transition-state theory on rev-vdW-DF2//r2SCAN+rVV10 gives the reaction Si2H6(g) → SiH3* + SiH3* (dissociative adsorption; the two halves go to facing atoms of two dimer rows) at whichever two nearby dimer atoms give the lowest path (bare Si and bare Si) on clean Si(001)-2x1 with its in-plane lattice constant changed by −3.0% (lateral cell area of 2.22 nm²) (remark: r2SCAN+rVV10 missed its lab check on barriers; a state with two lone dangling bonds may have a lower, spin-polarized form) a log10 of the rate constant in s⁻¹ from the adsorbed state at 800 °C of 9.7 and a log10 of the rate constant in s⁻¹ from the adsorbed state at 1000 °C of 10.1.
transition-state theory on RPBE//r2SCAN+rVV10 predicts that the reaction AsH2C(CH3)3(g) → AsHC(CH3)3* + H* (dissociative adsorption; AsHC(CH3)3 goes to the Si atom and H to the Ge atom) at the two atoms of one dimer (bare Si and bare Ge) on otherwise H-passivated Si(001)-2×1 surface (lateral cell area of 2.36 nm²) (remark: r2SCAN+rVV10 missed its lab check on barriers) has a log10 of the rate constant in s⁻¹ from the adsorbed state at 400 °C of 9.2, a log10 of the rate constant in s⁻¹ from the adsorbed state at 600 °C of 10.1, a log10 of the rate constant in s⁻¹ from the adsorbed state at 800 °C of 10.6 and a log10 of the rate constant in s⁻¹ from the adsorbed state at 1000 °C of 11.0.
transition-state theory on ωB97M-V//r2SCAN+rVV10 gives the etch step (*O)2SiF2 + HF(g) + HF(g) → (*O)SiF3 + *OH + HF(g) (HF breaking the Si-O back bond, with a second HF as the proton's relay; once the site has reacted with 1 HF) on amorphous SiO2 with 4.1 OH per nm² (at a site where one Si atom starts bonded to F at 1.57, F at 1.58, O at 1.59, O at 1.61 Å, 1.45 nm² cell) (remark: r2SCAN+rVV10 missed its lab check on barriers; one patch of a glass that a learned potential made; one site of one small amorphous model; the surface is metastable, as it has a lower form) a log10 of the rate constant (s⁻¹) from the adsorbed state at 25 °C of -10.0, a log10 of the rate constant (s⁻¹) from the adsorbed state at 250 °C of -1.0 and a log10 of the rate constant (s⁻¹) from the adsorbed state at 600 °C of 3.8.
transition-state theory on HSE06-D3(BJ)//r2SCAN+rVV10 with a ωB97M-V cluster correction predicts that the reaction PH2C(CH3)3(g) → PHC(CH3)3* + H* (dissociative adsorption) at the two atoms of one dimer (bare Ge and bare Ge) on otherwise H-covered Ge(001)-2×1 (2.56 nm² cell) (remark: r2SCAN+rVV10 missed its lab check on barriers) has a log10 of the rate constant in s⁻¹ from the adsorbed state at 300 °C of 3.2, a log10 of the rate constant in s⁻¹ from the adsorbed state at 400 °C of 4.6 and a log10 of the rate constant in s⁻¹ from the adsorbed state at 500 °C of 5.7.